Computed values

- the aqueous cleavage of the Al-P bond of AlCl2(H2O)-PH2 (a cluster model of AlP) by HF, 3 further explicit waters, etchant at 1 mol/L, a path on which the metal first binds the new group: ωB97M-V/C-PCM//B3LYP-D4 (remark: this method missed its lab check; in ωB97M-V/SMD it lies below a neighboring minimum, so is no barrier from that side; includes the metal's uptake of water; the metal may hold too few waters) Gibbs free energy of TS3 (Al-P bond cleavage) relative to the separated reactants at 25 °C -119.0 kJ mol⁻¹
- hydrolytic cleavage of the silicon–oxygen bond of the SiO2 model compound Si(OH)F2-OSiH3 by H2O in an aqueous medium, 1 extra explicit H2O, pure water with no added etchant, stepwise via adduct: ωB97M-V/C-PCM//B3LYP-D4 (remark: this method missed its lab check; in ωB97M-V/SMD it lies below a neighboring minimum, so is no barrier from that side) free energy of the H-transfer transition state TS3 relative to the isolated reactants at 25 °C 64.9 kJ mol⁻¹, free energy of the Si–O bond-breaking transition state TS4 relative to the isolated reactants at 25 °C 37.7 kJ mol⁻¹
- the aqueous cleavage of the Si-N bond of Si(NH2)2(OH)-NHSiH3 (a cluster model of silicon nitride) by NH2OH (by its O), 3 further explicit waters, etchant at 1 mol/L, associative path: ωB97M-V/SMD//B3LYP-D4 (remark: this method missed its lab check; in ωB97M-V/SMD it lies below a neighboring minimum, so is no barrier from that side) free energy of the H-transfer transition state TS3 relative to the isolated reactants at 25 °C 45.7 kJ mol⁻¹
- the aqueous cleavage of the Si-O bond of SiF3-OSi(OH)3 (a cluster model of SiO2) by water (helped by acetic acid), 3 further explicit waters, etchant at 1 mol/L, associative path: LC-ωPBE-D3(BJ)/SMD//B3LYP-D4 (remark: this method missed its lab check; in ωB97M-V/SMD it lies below a neighboring minimum, so is no barrier from that side) ΔG‡ of TS3 (step with 2 H transfers) with respect to the separated reactants at 25 °C 12.6 kJ mol⁻¹
- H2F3⁻-mediated Si–N bond breaking in the Si(NHSiH3)2(NH2)-NHSiH3 cluster model of silicon nitride in water, with 3 extra explicit water molecules and 1 M etchant, via an associative route: ωB97M-V/SMD//B3LYP-D4 (remark: this method missed its lab check) Gibbs free energy of TS3 (Si-N bond cleavage) relative to the separated reactants at 25 °C -5.8 kJ mol⁻¹, Gibbs energy ΔG of the post-reactive complex relative to the reactants at infinite separation (25 °C) -80.9 kJ mol⁻¹
- rupture of the Si–N linkage of Si(NHSiH3)(NH2)2-NH2, a molecular model of silicon nitride, by HF together with HCl in aqueous medium, reactants plus 3 explicit H2O, preformed etchant complex conc. 1 M, associative mechanism: r2SCAN-D4/SMD//B3LYP-D4 (remark: this method missed its lab check) ΔG‡ of TS3 (step with 2 H transfers) with respect to the separated reactants at 25 °C -86.3 kJ mol⁻¹, free-energy difference at 25 °C (fifth intermediate, an adduct, minus separated reactants) -90.4 kJ mol⁻¹, relative Gibbs energy of TS4 (Si-F bond forming, 25 °C, separated reactants = 0) -73.1 kJ mol⁻¹, relative free energy ΔG of the adduct intermediate Int6 at 25 °C with the separated reactants taken as zero -152.5 kJ mol⁻¹, Gibbs free energy of the fifth transition state (Si–N bond cleavage) relative to the separated reactants at 25 °C -120.6 kJ mol⁻¹, Gibbs energy ΔG of the post-reactive complex relative to the reactants at infinite separation (25 °C) -152.8 kJ mol⁻¹
- reaction of H3PO4 with SiF-O in water that breaks its Si-O bond at a corner of the prism Si6O9, on the edge between the two triangles, with H at the other corners (cluster model of SiO2), with 3 extra explicit water molecules and 1 M etchant, via an associative route: PBE0-D3(BJ)/SMD//B3LYP-D4 (remark: this method missed its lab check; in ωB97M-V/SMD it lies below a neighboring minimum, so is no barrier from that side) free energy of the H-transfer transition state TS3 relative to the isolated reactants at 25 °C 66.6 kJ mol⁻¹
- Hf–O bond cleavage in HfF3-OHf(OH)3 (a cluster model of HfO2) by H2O2 in aqueous solution with the reagent's O–O bond left intact, pathway with the entering group first bound to the metal, at 1 M etchant with 3 more explicit waters: ωB97M-V/C-PCM//B3LYP-D4 (remark: this method missed its lab check; in ωB97M-V/SMD it lies below a neighboring minimum, so is no barrier from that side; includes the metal's uptake of water; the metal may hold too few waters; forms with a further bridge, which can be much lower, were left out) free energy of the H-transfer transition state TS3 relative to the isolated reactants at 25 °C -176.8 kJ mol⁻¹
- the aqueous cleavage of the Si-N bond of Si(SiH3)3-NHSiH3 (a cluster model of silicon-rich nitride) by F⁻, 3 further explicit waters, etchant at 1 mol/L, associative path: ωB97M-V/C-PCM//B3LYP-D4 (remark: this method missed its lab check; the vibrations don't confirm a saddle) Gibbs free energy of TS3 (Si-N bond cleavage) relative to the separated reactants at 25 °C 79.0 kJ mol⁻¹
- solution-phase hydrolysis, assisted by acetic acid, of the Si-N bond of Si(NHSiH3)2F-NHSiH3 as a cluster model of silicon nitride, with 3 extra explicit water molecules and 1 M etchant, via an associative route: r2SCAN-D4/SMD//B3LYP-D4 (remark: this method missed its lab check; in ωB97M-V/SMD it lies below a neighboring minimum, so is no barrier from that side) free energy of the H-transfer transition state TS3 relative to the isolated reactants at 25 °C 12.7 kJ mol⁻¹
- OH⁻-mediated Si–N bond breaking in the SiF3-NHSi(NH2)3 cluster model of silicon nitride in water, with 3 extra explicit water molecules and 1 M etchant, via an associative route: LC-ωPBE-D3(BJ)/SMD//B3LYP-D4 (remark: this method missed its lab check; in ωB97M-V/SMD it lies below a neighboring minimum, so is no barrier from that side) free energy of the H-transfer transition state TS3 relative to the isolated reactants at 25 °C -24.1 kJ mol⁻¹
- aqueous-phase Si–N bond cleavage of Si(OSiH3)2(NH2)–NHSiH3 (silicon oxynitride cluster) involving two HF, reactants plus 3 explicit H2O, preformed etchant complex conc. 1 M, associative mechanism: ωB97M-V/SMD//B3LYP-D4 (remark: this method missed its lab check; in ωB97M-V/SMD it lies below a neighboring minimum, so is no barrier from that side) free energy of the Si–F bond-forming transition state TS3 relative to the isolated reactants at 25 °C -20.5 kJ mol⁻¹, free energy of the Si–N bond-breaking transition state TS4 relative to the isolated reactants at 25 °C -58.8 kJ mol⁻¹